Simulation summary

Calculations on cubic Ba4Mo3O13 (No. 217) with DFT (PBE) yield a total magnetic moment per atom of 0.0 μB/atom.
With r2SCAN meta-GGA, we obtain for rhombohedral SrGa2P2 (No. 166) a volume of 22 Å³/atom.